Compound	System	Method	Remark	Reaction threshold energy from thermochemistry at 0 K [eV]
gas-phase dissociative electron attachment e⁻ + BMe(OtBu) → B(OtBu) + CH3⁻	-	ωB97M-V//ωB97X-D3(BJ)	not checked against measurements	2.17
the gas-phase ion-pair formation e⁻ + CF3OH → CF3O⁻ + H⁺ + e⁻	parent molecule: trifluoromethanol	ωB97M-V//ωB97X-D3(BJ)	not checked against measurements	14.01
the gas-phase dissociative ionization e⁻ + NbF5(C2H4) → NbF5 + C2H4⁺ + 2 e⁻	-	PBE0-D3(BJ)//ωB97X-D3(BJ)	not checked against measurements	10.54
O-loss channel forming AsOBr⁻ in DEA to gaseous AsO2Br	-	B2GP-PLYP-D3(BJ)//ωB97X-D3(BJ)	not checked against measurements	1.05
electron-attachment-induced dissociation of gaseous FeS into S⁻ and a neutral iron atom	-	CCSD(T)//ωB97X-D3(BJ)	not checked against measurements	1.03
the gas-phase ion-pair formation e⁻ + RhI2 → RhI⁺ + I⁻ + e⁻	-	PBE0-D3(BJ)//ωB97X-D3(BJ)	not checked against measurements; a ground state's spin is unsure	7.37
gas-phase dissociative ionization e⁻ + Mo(allyl)(CO) → Mo(CO)⁺ + allyl + 2 e⁻	-	ωB97M-V//ωB97X-D3(BJ)	not checked against measurements; a ground state's spin is unsure	9.06
gas-phase dissociative electron attachment e⁻ + nPrCOOH → CH3CH2CH2CO + OH⁻	parent molecule: butyric acid	PBE0-D3(BJ)//ωB97X-D3(BJ)	not checked against measurements	3.02
gas-phase dissociative ionization e⁻ + ZnEt(nPr) → ZnEt⁺ + nPr + 2 e⁻	-	r2SCAN-D4//ωB97X-D3(BJ)	not checked against measurements	9.70
gas-phase dissociative ionization e⁻ + Mo(CO)3(PMe3) → Mo(CO)2(PMe3) + CO⁺ + 2 e⁻	-	B2GP-PLYP-D3(BJ)//ωB97X-D3(BJ)	not checked against measurements	15.97
the gas-phase ion-pair formation e⁻ + IrCp(CO)(N2) → IrCp(CO)⁻ + N2⁺ + e⁻	-	PBE0-D3(BJ)//ωB97X-D3(BJ)	not checked against measurements	15.67
gas-phase dissociative ionization e⁻ + BCl3(PMe3) → BCl3⁺ + PMe3 + 2 e⁻	-	ωB97M-V//ωB97X-D3(BJ)	not checked against measurements	12.66
H-loss channel forming PbH2⁻ in DEA to gaseous PbH3	-	r2SCAN-D4//ωB97X-D3(BJ)	not checked against measurements	0.28
the gas-phase dissociative ionization e⁻ + Ag(dmae) → Ag⁺ + dmae + 2 e⁻	dmae: 2-dimethylaminoethoxo	PBE0-D3(BJ)//ωB97X-D3(BJ)	not checked against measurements	9.52
gas-phase dissociative electron attachment e⁻ + GeH2(tBu) → GeH2 + tBu⁻	-	ωB97M-V//ωB97X-D3(BJ)	not checked against measurements	1.87
gas-phase dissociative electron attachment e⁻ + AsH(tBu) → AsH⁻ + tBu	-	B2GP-PLYP-D3(BJ)//ωB97X-D3(BJ)	not checked against measurements	1.24
the gas-phase dissociative ionization e⁻ + GeClI3 → GeI3⁺ + Cl + 2 e⁻	-	ωB97M-V//ωB97X-D3(BJ)	not checked against measurements	11.16
gas-phase reaction e + TeO2Br2 → TeO2Br⁺ + Br + 2e with rearrangement of the fragment ion	-	r2SCAN-D4//ωB97X-D3(BJ)	not checked against measurements	11.25
the gas-phase ion-pair formation e⁻ + HfCp2H → HfCp2⁺ + H⁻ + e⁻	-	B2GP-PLYP-D3(BJ)//ωB97X-D3(BJ)	not checked against measurements	8.11
O-atom loss on electron ionization of gaseous WO2F (products: WOF⁺ + O + 2 e⁻)	-	ωB97M-V//ωB97X-D3(BJ)	not checked against measurements	15.82
gas-phase dissociative ionization e⁻ + RhCp(CO)(PH3) → RhCp(PH3) + CO⁺ + 2 e⁻	-	r2SCAN-D4//ωB97X-D3(BJ)	not checked against measurements; a ground state's spin is unsure	16.49
gas-phase dissociative ionization e⁻ + ZnEt(NCO) → ZnEt + NCO⁺ + 2 e⁻	-	CCSD(T)//ωB97X-D3(BJ)	not checked against measurements	16.39
gas-phase ion-pair formation e⁻ + MoCpMe2 → MoMe2⁺ + Cp⁻ + e⁻	-	PBE0-D3(BJ)//ωB97X-D3(BJ)	not checked against measurements; a ground state's spin is unsure	8.85
electron-induced dipolar dissociation of gaseous CoF2 into F⁻ and CoF⁺	-	PBE0-D3(BJ)//ωB97X-D3(BJ)	not checked against measurements	10.70
gas-phase DEA channel SnH2(NH2)2 + e⁻ → SnH2(NH2)⁻ + NH2	-	CCSD(T)//ωB97X-D3(BJ)	not checked against measurements	1.36
electron-attachment-induced dissociation of gaseous CuI into I⁻ and a neutral copper atom	-	r2SCAN-D4//ωB97X-D3(BJ)	not checked against measurements	-0.16
gas-phase ion-pair formation e⁻ + SiMeCl2 → SiMeCl⁺ + Cl⁻ + e⁻	-	B2GP-PLYP-D3(BJ)//ωB97X-D3(BJ)	not checked against measurements	8.32
gas-phase ion-pair formation e⁻ + MoCpCl → MoCp⁺ + Cl⁻ + e⁻	-	PBE0-D3(BJ)//ωB97X-D3(BJ)	not checked against measurements	7.55
gas-phase DEA channel SnCl2(OH) + e⁻ → SnCl2 + OH⁻	-	r2SCAN-D4//ωB97X-D3(BJ)	not checked against measurements	0.33
Cl-atom loss on electron ionization of gaseous CrO2Cl2 (products: CrO2Cl⁺ + Cl + 2 e⁻)	-	B2GP-PLYP-D3(BJ)//ωB97X-D3(BJ)	not checked against measurements	13.42
O-loss channel forming V(OH)⁻ in DEA to gaseous VO(OH)	-	PBE0-D3(BJ)//ωB97X-D3(BJ)	not checked against measurements	5.57
gas-phase dissociative electron attachment e⁻ + AlBr3(NHMe2) → AlBr2(NHMe2)⁻ + Br	-	B2GP-PLYP-D3(BJ)//ωB97X-D3(BJ)	not checked against measurements	3.16